DFT results

compound & space group & system & functional & result \\
\hline
VAuO4 & Cc, no. 9 & 197Au Mössbauer spectrum & r2SCAN+rVV10 & quadrupole splitting (QS) at the Au site -1.15 mm/s; Au-site Vzz -9.87 ×10²¹ V/m²; asymmetry parameter of the electric field gradient at Au 0.77 \\
IrBa3Cl2 & C2/m, no. 12 & 193Ir Mössbauer spectrum & r2SCAN+rVV10 & quadrupole splitting (QS) at the Ir site -2.70 mm/s; Ir-site Vzz -17.5 ×10²¹ V/m²; asymmetry parameter of the electric field gradient at Ir 0.04 \\
AuCs8I3Br4 & R-3m, no. 166 & 197Au Mössbauer spectrum & r2SCAN+rVV10 & quadrupole splitting (QS) at the Au site 0.14 mm/s; Au-site Vzz 1.33 ×10²¹ V/m²; asymmetry parameter of the electric field gradient at Au 0.00 \\
CuIrRh3 & P-1, no. 2 & 193Ir Mössbauer spectrum & r²SCAN & quadrupole splitting (QS) at the Ir site 1.07 mm/s; Ir-site Vzz 6.81 ×10²¹ V/m²; asymmetry parameter of the electric field gradient at Ir 0.32 \\
AuTiSc2O & P4/mmm, no. 123 & 197Au Mössbauer spectrum & r²SCAN & quadrupole splitting (QS) at the Au site 0.64 mm/s; Au-site Vzz 6.04 ×10²¹ V/m²; asymmetry parameter of the electric field gradient at Au 0.00 \\
Au2PdMg8 & Immm, no. 71 & 197Au Mössbauer spectrum & r²SCAN & quadrupole splitting (QS) at the Au site -0.48 mm/s; Au-site Vzz -4.00 ×10²¹ V/m²; asymmetry parameter of the electric field gradient at Au 0.88 \\
LaPdAuSn & P-3m1 & 197Au Mössbauer spectrum & r²SCAN & quadrupole splitting (QS) at the Au site 0.51 mm/s; Au-site Vzz 4.79 ×10²¹ V/m²; asymmetry parameter of the electric field gradient at Au 0.00 \\
In3Ir2Ca2 & C2/m, no. 12 & 193Ir Mössbauer spectrum & r²SCAN & quadrupole splitting (QS) at the Ir site -3.47 mm/s; Ir-site Vzz -20.7 ×10²¹ V/m²; asymmetry parameter of the electric field gradient at Ir 0.74 \\
InIr4MgSc2 & P4/mmm, no. 123 & 193Ir Mössbauer spectrum & r²SCAN & quadrupole splitting (QS) at the Ir site 0.28 mm/s; Ir-site Vzz 1.77 ×10²¹ V/m²; asymmetry parameter of the electric field gradient at Ir 0.35 \\
Zn9Ir2Ca3 & Immm, no. 71 & 193Ir Mössbauer spectrum & r²SCAN & quadrupole splitting (QS) at the Ir site -1.47 mm/s; Ir-site Vzz -9.04 ×10²¹ V/m²; asymmetry parameter of the electric field gradient at Ir 0.59 \\
Y3Ir2Al3 & Pnma & 193Ir Mössbauer spectrum & r²SCAN & quadrupole splitting (QS) at the Ir site -2.30 mm/s; Ir-site Vzz -13.3 ×10²¹ V/m²; asymmetry parameter of the electric field gradient at Ir 0.88 \\
Ir2CaSi2 & I4/mmm, no. 139 & 193Ir Mössbauer spectrum & r²SCAN & quadrupole splitting (QS) at the Ir site 0.69 mm/s; Ir-site Vzz 4.47 ×10²¹ V/m²; asymmetry parameter of the electric field gradient at Ir 0.00 \\
PtIrMoTa & Pmmm, no. 47 & 193Ir Mössbauer spectrum & r²SCAN & quadrupole splitting (QS) at the Ir site -1.32 mm/s; Ir-site Vzz -8.54 ×10²¹ V/m²; asymmetry parameter of the electric field gradient at Ir 0.19 \\
Au2PtIn & P4/mmm & 197Au Mössbauer spectrum & r²SCAN & quadrupole splitting (QS) at the Au site -1.52 mm/s; Au-site Vzz -13.1 ×10²¹ V/m²; asymmetry parameter of the electric field gradient at Au 0.79 \\
C12H18ClIrO & P-1 & 193Ir Mössbauer spectrum & r2SCAN+rVV10 & quadrupole splitting (QS) at the Ir site 4.68 mm/s; Ir-site Vzz 28.8 ×10²¹ V/m²; asymmetry parameter of the electric field gradient at Ir 0.58 \\
UAuSr2S5 & Cmc21, no. 36 & 197Au Mössbauer spectrum & r²SCAN & quadrupole splitting (QS) at the Au site 3.57 mm/s; Au-site Vzz 30.3 ×10²¹ V/m²; asymmetry parameter of the electric field gradient at Au 0.83 \\